First-principles data

At the MACE-MPA-0 (machine-learned potential) level, Sr$_{2}$CuO$_{2}$ClBr [I4mm] shows an elastic stiffness c44 of 21.12 GPa, a Hill-averaged Poisson ratio of 0.255, a longitudinal wave speed c$_{L}$ in a polycrystal of 4.339 km/s, an aggregate shear-wave velocity V$_{S}$ of 2.489 km/s and a θ$_{D}$ from elastic constants of 303.9 K.

At the GGA-PBEsol level, MoRh3Al2 [P4/mmm] shows an elastic stiffness c44 of 159.6 GPa, a Hill-averaged Poisson ratio of 0.263, a longitudinal wave speed c$_{L}$ in a polycrystal of 6.681 km/s, an aggregate shear-wave velocity V$_{S}$ of 3.788 km/s and a θ$_{D}$ from elastic constants of 526.8 K.

At the GGA-PBEsol level, In4AsSb3 [I-42m] shows an elastic stiffness c44 of 29.42 GPa, a Hill-averaged Poisson ratio of 0.295, an empirically predicted hardness H$_{V}$ of 3.365 GPa, a longitudinal wave speed c$_{L}$ in a polycrystal of 3.658 km/s, an aggregate shear-wave velocity V$_{S}$ of 1.973 km/s and a θ$_{D}$ from elastic constants of 205.2 K.

At the SevenNet-0 (machine-learned potential) level, Si4CSn3 [R3m] shows an elastic stiffness c44 of 19.15 GPa, a Hill-averaged Poisson ratio of 0.411 and an empirically predicted hardness H$_{V}$ of 1.575 GPa.

At the SevenNet-l3i5 (machine-learned potential) level, Lu$_{5}$Se$_{4}$O [I4/mmm] shows an elastic stiffness c44 of 21.74 GPa, a Hill-averaged Poisson ratio of 0.322, a longitudinal wave speed c$_{L}$ in a polycrystal of 3.386 km/s, an aggregate shear-wave velocity V$_{S}$ of 1.733 km/s and a θ$_{D}$ from elastic constants of 209.9 K.

According to PET-OMAD-S (machine-learned potential), Hf$_{6}$C [P-31m] has an elastic stiffness c44 of 57.20 GPa, a Hill-averaged Poisson ratio of 0.273, a longitudinal wave speed c$_{L}$ in a polycrystal of 3.725 km/s, an aggregate shear-wave velocity V$_{S}$ of 2.081 km/s and a θ$_{D}$ from elastic constants of 256.4 K.

At the r²SCAN level, rock-salt yttrium monoxide shows an elastic stiffness c44 of 65.72 GPa, a Hill-averaged Poisson ratio of 0.260, a longitudinal wave speed c$_{L}$ in a polycrystal of 6.588 km/s, an aggregate shear-wave velocity V$_{S}$ of 3.752 km/s and a θ$_{D}$ from elastic constants of 517.8 K.

At the GGA-PBEsol level, Cu$_{2}$TeSe$_{6}$ [P-31m] shows an elastic stiffness c44 of 28.54 GPa, a Hill-averaged Poisson ratio of 0.351, a longitudinal wave speed c$_{L}$ in a polycrystal of 4.135 km/s, an aggregate shear-wave velocity V$_{S}$ of 1.980 km/s and a θ$_{D}$ from elastic constants of 243.9 K.

According to PET-OMAD-S (machine-learned potential), W$_{3}$Si$_{4}$ [I4/mmm] has an elastic stiffness c44 of 184.2 GPa, a Hill-averaged Poisson ratio of 0.221, a longitudinal wave speed c$_{L}$ in a polycrystal of 6.101 km/s, an aggregate shear-wave velocity V$_{S}$ of 3.652 km/s and a θ$_{D}$ from elastic constants of 503.0 K.

At the GGA-PBEsol level, Zr$_{3}$PtNiMnAl$_{3}$ [P-6] shows an elastic stiffness c44 of 93.17 GPa, a Hill-averaged Poisson ratio of 0.312, a longitudinal wave speed c$_{L}$ in a polycrystal of 5.647 km/s, an aggregate shear-wave velocity V$_{S}$ of 2.953 km/s and a θ$_{D}$ from elastic constants of 389.1 K.

According to SevenNet-l3i5 (machine-learned potential), Hf$_{4}$Ga$_{2}$GeC [P-3m1] has an elastic stiffness c44 of 56.23 GPa, a Hill-averaged Poisson ratio of 0.354, a longitudinal wave speed c$_{L}$ in a polycrystal of 3.966 km/s, an aggregate shear-wave velocity V$_{S}$ of 1.887 km/s and a θ$_{D}$ from elastic constants of 241.0 K.

According to SevenNet-0 (machine-learned potential), CdRhBr$_{6}$ [R-3] has an elastic stiffness c44 of 7.09 GPa, a Hill-averaged Poisson ratio of 0.325, a longitudinal wave speed c$_{L}$ in a polycrystal of 2.380 km/s, an aggregate shear-wave velocity V$_{S}$ of 1.211 km/s and a θ$_{D}$ from elastic constants of 130.8 K.

According to MACE-MPA-0 (machine-learned potential), Ti$_{2}$Sn [P6$_{3}$/mmc] has an elastic stiffness c44 of 54.21 GPa, a Hill-averaged Poisson ratio of 0.294, a longitudinal wave speed c$_{L}$ in a polycrystal of 5.873 km/s, an aggregate shear-wave velocity V$_{S}$ of 3.170 km/s and a θ$_{D}$ from elastic constants of 400.6 K.

At the MACE-MPA-0 (machine-learned potential) level, Fe3Co3Pt2 [P4mm] shows an elastic stiffness c44 of 107.5 GPa, a Hill-averaged Poisson ratio of 0.348, a longitudinal wave speed c$_{L}$ in a polycrystal of 4.903 km/s, an aggregate shear-wave velocity V$_{S}$ of 2.369 km/s and a θ$_{D}$ from elastic constants of 339.8 K.

According to PET-OMat-S (machine-learned potential), AlTaNi$_{2}$ [P4/mmm] has an elastic stiffness c44 of 119.9 GPa, a Hill-averaged Poisson ratio of 0.315, a longitudinal wave speed c$_{L}$ in a polycrystal of 5.229 km/s, an aggregate shear-wave velocity V$_{S}$ of 2.715 km/s and a θ$_{D}$ from elastic constants of 383.6 K. Experiment gives AlTaNi2 (Heusler, Fm-3m) a Debye temperature of 299 K.

According to PET-OMat-S (machine-learned potential), Fe6InSi [R-3m] has an elastic stiffness c44 of 46.12 GPa, a Hill-averaged Poisson ratio of 0.329, a longitudinal wave speed c$_{L}$ in a polycrystal of 4.906 km/s, an aggregate shear-wave velocity V$_{S}$ of 2.478 km/s and a θ$_{D}$ from elastic constants of 358.8 K.